Simulation summary

amorphous InGaZnO4 (cooled at 3 K/ps), O atom (bonded to 2 In, 1 Ga and 1 Zn; 2.84 Å from the defect) at an O vacancy (charge 0; the missing O was bonded to 3 In and 1 Zn; nearest metals Zn at 1.7 Å, In at 1.8 Å, In at 2.6 Å, In at 3.1 Å and In at 3.3 Å) by r²SCAN (remark: not checked against measurements; a learned potential made the glass; with the core hole its sign may differ) → initial-state O 1s binding-energy shift (relative to its element's mean in the defect-free film) 0.02 eV, initial-state O 1s binding-energy shift (relative to the same atom without the defect) -0.07 eV